Computed values

Formula & System & Functional & Closest hydrogen–titanium distance, charge state +1 [Å] & Distance of the H atom from the lattice site, charge +1 [Å] \\
\hline
anatase (TiO2) & substitutional H on the O site & hybrid DFT (HSE06) & 2.04 & 0.03 \\